Computed values

manganese at a Σ7 (321)[-111] symmetrical tilt grain boundary in face-centered cubic rhodium, substituting for Rh, 1.23 solute atoms per nm²
functional: PBEsol + Landauer transport
remark: the same calculation in r2SCAN missed its lab check on pure metals' clean boundaries; what a magnetic solute adds depends strongly on the functional; may not be converged
spin-up specific resistance: 1.05 fΩ m²
specific resistance of the spin-down channel: 1.10 fΩ m²

substitutional Co on Al sites at the Σ3 (111)[1-10] STGB in CsCl-structured NiAl, 1.76 solute atoms per nm²
functional: LDA + Landauer transport
remark: the same calculation in r2SCAN missed its lab check on pure metals' clean boundaries; what a magnetic solute adds depends strongly on the functional; may not be converged
spin-up specific resistance: 1.82 fΩ m²
specific resistance of the spin-down channel: 2.39 fΩ m²

Mn at the Σ13 (431)[-111] symmetric tilt grain boundary in fcc Cu, substituting for Cu, 1.02 solute atoms per nm²
functional: PBEsol + Landauer transport
remark: the same calculation in r2SCAN missed its lab check on pure metals' clean boundaries; the functionals differ widely on the added resistance; what a magnetic solute adds depends strongly on the functional; may not be converged
spin-up specific resistance: 0.298 fΩ m²
specific resistance of the spin-down channel: 0.382 fΩ m²

the Σ25 (534)[11-2] symmetric tilt grain boundary in CsCl-type RuAl
functional: PBEsol + Landauer transport
remark: the same calculation in r2SCAN missed its lab check on pure metals' clean boundaries; its magnetic state is unsure
spin-up specific resistance: 2.17 fΩ m²
specific resistance of the spin-down channel: 2.17 fΩ m²

Mn substituting for Al at the Σ5 (210)[001] symmetric tilt grain boundary in L12 Al₃Sc, 0.89 solute atoms per nm²
functional: LDA + Landauer transport
remark: the same calculation in r2SCAN missed its lab check on pure metals' clean boundaries; what a magnetic solute adds depends strongly on the functional; may not be converged
spin-up specific resistance: 4.08 fΩ m²
specific resistance of the spin-down channel: 3.63 fΩ m²

Mn at the (11-21)[1-100] symmetric tilt grain boundary in hcp Ru, substituting for Ru, 2.39 solute atoms per nm²
functional: LDA + Landauer transport
remark: the same calculation in r2SCAN missed its lab check on pure metals' clean boundaries; the functionals differ widely on the added resistance; what a magnetic solute adds depends strongly on the functional; may not be converged
spin-up specific resistance: 0.842 fΩ m²
specific resistance of the spin-down channel: 0.892 fΩ m²

symmetric tilt grain boundary in hcp Ti with tilt axis [1-210] and grain boundary plane (20-23)
functional: r2SCAN + Landauer transport
remark: this method missed its lab check
spin-up specific resistance: 3.72 fΩ m²
specific resistance of the spin-down channel: 3.64 fΩ m²

(110) twin boundary in B20 CoSi
functional: r2SCAN + Landauer transport
remark: this method missed its lab check on pure metals' clean boundaries; a lower structure may exist; sensitive to the cell, as the crystal has few channels; may not be converged
spin-up specific resistance: 32.5 fΩ m²
specific resistance of the spin-down channel: 838 fΩ m²

metal-to-metal interface of bcc Mo(110) with an interfacial O dose of 44.5 × 10¹⁴ at/cm², listed from the bottom up, close-packed rows parallel
functional: LDA + Landauer transport
remark: the same calculation in r2SCAN missed its lab check on sharp joins of pure metals; an idealized interface; its magnetic state is unsure; a lower structure may exist
spin-up specific resistance: 12.5 fΩ m²
specific resistance of the spin-down channel: 12.5 fΩ m²